TiBrCl (P4/nmm), (100) surface, t_film = 11.0 Å
functional: vdW-DF-C09
maximum local spin moment: 1.926 μ_B

MgFeF4 (Cmmm), (100) surface, t_film = 6.7 Å
functional: DFT-PBEsol
maximum local spin moment: 3.635 μ_B

GdCl3 (P63/m), (0001) surface, 4.1 Å film
functional: DFT-PBE
maximum local spin moment: 6.773 μ_B

Hf2ZrVN4 (Cmmm)
functional: hybrid DFT (HSE06)
maximum local spin moment: 1.819 μ_B

Cd2Al3CrS8 (R-3m)
functional: DFT (r2SCAN)
maximum local spin moment: 2.772 μ_B

Al2TaNbO8 (Pnc2), substitutional W impurity at the Ta site, site fraction 1/4
functional: DFT-PBE
remark: doubtful: differences from other cells or methods may come from unequal k-meshes, smearings or other settings
maximum local spin moment: 0.312 μ_B

CsRbLiInCl6 (F-43m), substitutional Ti impurity at the In site, site fraction 1/4
functional: DFT-PBE
maximum local spin moment: 1.045 μ_B

NiIBr (R3m), isolated sheet, 4-layer-thick film
functional: DFT (LDA)
maximum local spin moment: 1.246 μ_B

TaVO5 (Pnma), neutral vanadium vacancy defect, 28-atom supercell
functional: DFT-PBEsol
remark: doubtful: the cell, or its vacuum, may be too small for this result
maximum local spin moment: 0.777 μ_B

MnCr2S4 (manganese thiochromite) (I4_1/amd), neutral antisite Cr on the Mn sublattice, 28-atom supercell
functional: hybrid DFT (HSE06)
maximum local spin moment: 4.260 μ_B

CuCrS2 (R3m), (11-20) surface, 7.0 Å film
functional: LDA+U
maximum local spin moment: 3.214 μ_B

Fe (elemental iron), (0001)-oriented film, about 10 Å thick, with ruthenium in place of the outermost iron
functional: DFT-PBEsol
remark: doubtful
maximum local spin moment: 0.260 μ_B

bixbyite scandium(III) oxide, neutral native Sc interstitial, 40-atom supercell
functional: RPBE
maximum local spin moment: 0.252 μ_B

alpha-lithium metaaluminate (R-3m), neutral H at an interstitial site, 28-atom supercell
functional: DFT-PBEsol
remark: doubtful
maximum local spin moment: 0.304 μ_B

willemite-II trisilicon tetranitride, substitutional Ga impurity at the Si site, site fraction 1/12
functional: DFT-PBE
maximum local spin moment: 0.072 μ_B

YScTa2O8 (P2), neutral Ta vacancy defect (site 1 of 2), 24-atom supercell
functional: DFT (r2SCAN)
remark: doubtful
maximum local spin moment: 0.785 μ_B

CdCr2Se4 (cadmium selenochromite) (I4_1/amd)
functional: DFT-PBEsol
maximum local spin moment: 2.951 μ_B

CdAlInTe4 (I-4), neutral Cd vacancy defect, 35-atom supercell
functional: DFT-PBEsol
maximum local spin moment: 0.000 μ_B

CrSiTe3 (R-3), sheet, 1 layer
functional: DFT (LDA)
maximum local spin moment: 2.854 μ_B

rutile GeO2 (P42/mnm), N substituting for O, 1 in 16
functional: DFT-PBE
remark: doubtful
maximum local spin moment: 0.304 μ_B

NiBr2 (nickel dibromide) (R-3m), isolated sheet, number of layers: 1
functional: DFT (LDA)
maximum local spin moment: 1.347 μ_B

MnS (manganese monosulfide) (I-4m2)
functional: revPBE
maximum local spin moment: 4.374 μ_B
observed: MnS (α, Fm-3m): ordered moment = 5 μB (for Mn, low temperature, neutron diffraction)

CsGdCdTe3 (Cmcm)
functional: DFT (r2SCAN)
maximum local spin moment: 7.017 μ_B

Ba4ICl7 (Pm), neutral H interstitial, 24-atom cell
functional: r2SCAN+D4
remark: doubtful: differences from other cells or methods may come from unequal k-meshes, smearings or other settings
maximum local spin moment: 0.642 μ_B